Calculated properties

crystal	case	theory	remark	result
reaction Ru(dmbd)(CO)3* → Ru(CO)3* + dmbd* on Ru(10-11)	dmbd: 2,3-dimethylbutadiene	rev-vdW-DF2	this method missed its lab check; it probably has a faster way to split; only an estimate, as no saddle converged	E_TS − E_IS, with the adsorbed reactant as initial state 0.60 eV; TS energy vs. gas-phase reactant -3.83 eV
reaction Ni(acac)2* → Ni(CH3C(O)CHC(CH2)O)(acac)* + H* on Ni/Si-terminated NiSi(111) precovered with 2.6 Si per nm²	1.54 nm² cell, acac: acetylacetonate	optB88-vdW//rev-vdW-DF2	the same calculation in rev-vdW-DF2 missed its lab check on clean surfaces' barriers	E_TS − E_IS, with the adsorbed reactant as initial state 1.30 eV; TS energy vs. gas-phase reactant -0.54 eV
elementary step HCN* + * → CN* + H* on W(110)	-	r²SCAN+rVV10//rev-vdW-DF2	the same calculation in rev-vdW-DF2 missed its lab check	E_TS − E_IS, with the adsorbed reactant as initial state 1.24 eV; TS energy vs. gas-phase reactant -2.82 eV
SiH2Cl2* dissociation into SiHCl2* and H* on Si-terminated C54 TiSi2(111) with 8.8 Si adatoms per nm²	1.36 nm² of surface per periodic cell	RPBE//rev-vdW-DF2	the reactant is unbound in this method, so this means little	E_TS − E_IS, with the adsorbed reactant as initial state 1.08 eV
MoO(OH)I2* → MoOI2* + OH* on Mo(321)	-	r²SCAN+rVV10//rev-vdW-DF2	the same calculation in rev-vdW-DF2 missed its lab check; a bond is so stretched that an adsorbate may be little more than its pieces; the barrier may be far too high, as the path may not begin at the reactant's lowest pose	E_TS − E_IS, with the adsorbed reactant as initial state 0.47 eV
N(CH3)2* → CH3NCH2* + H* step on the Ni-terminated δ-Ni2Si(100) slab (axes b < a < c)	-	RPBE//rev-vdW-DF2	-	E_TS − E_IS, with the adsorbed reactant as initial state 0.67 eV
the reaction CNH2* → NH2* + C* on Al/Ni-terminated NiAl(110)	-	RPBE//rev-vdW-DF2	-	E_TS − E_IS, with the adsorbed reactant as initial state 0.89 eV
ligand-to-surface H transfer converting Ta(CH3CH(CH2)CH3)I4* to Ta(CH3C(CH2)CH3)I4* + H* on Al3Ta(110) (Al-terminated)	-	RPBE//rev-vdW-DF2	-	E_TS − E_IS, with the adsorbed reactant as initial state 1.43 eV
splitting of chemisorbed Ta(CH3)Cl into adsorbed Ta(CH3) and a chlorine adatom on Si-terminated TaSi2(10-12)	-	r²SCAN+rVV10//rev-vdW-DF2	the same calculation in rev-vdW-DF2 missed its lab check	E_TS − E_IS, with the adsorbed reactant as initial state 0.84 eV
bond scission in CH3CH* yielding CH3C* + H* on hexagonal MoSi2(10-11) terminated by Si atoms	-	r²SCAN+rVV10//rev-vdW-DF2	the same calculation in rev-vdW-DF2 missed its lab check	E_TS − E_IS, with the adsorbed reactant as initial state 0.93 eV
splitting of chemisorbed CHOH into adsorbed COH and a hydrogen adatom on Si-terminated Mo5Si3(110)	-	rev-vdW-DF2	this method missed its lab check	E_TS − E_IS, with the adsorbed reactant as initial state 0.42 eV
CNCNC* → CNC* + CN* on Ni(111)	-	optB88-vdW//rev-vdW-DF2	the same calculation in rev-vdW-DF2 missed its lab check	E_TS − E_IS, with the adsorbed reactant as initial state 0.66 eV
the reaction CCHCHCCHC* → CCHCHC* + CHC* on Rh(111) precovered with 6.0 O per nm²	1.01 nm² cell	rev-vdW-DF2	this method missed its lab check on clean surfaces' barriers	E_TS − E_IS, with the adsorbed reactant as initial state 1.80 eV; reverse barrier height, E_b,rev, from products at infinite separation on the surface 1.00 eV; transition-state destabilization relative to the clean surface, both energies referenced to the gas (positive = less stable) 1.50 eV
elementary step cyclo[CH(SiCl2)CHCHCHCH]_ads → cyclo[CH(SiCl)CHCHCHCH]_ads + Cl_ads at the Si-terminated Mo3Si(110) surface	-	rev-vdW-DF2	this method missed its lab check	E_TS − E_IS, with the adsorbed reactant as initial state 0.49 eV
IrCl(CO)2* → IrCl(CO)* + CO* on Al/Ir-terminated IrAl(110)	-	r²SCAN+rVV10//rev-vdW-DF2	the same calculation in rev-vdW-DF2 missed its lab check; the barrier may be too low, as DFT didn't follow the whole path	E_TS − E_IS, with the adsorbed reactant as initial state 0.07 eV
surface reaction SiFI_ads → SiI_ads + F_ads on CoSi(100), Co/Si termination	-	r²SCAN+rVV10//rev-vdW-DF2	the same calculation in rev-vdW-DF2 missed its lab check; the slab's lower magnetic state isn't used	E_TS − E_IS, with the adsorbed reactant as initial state 0.81 eV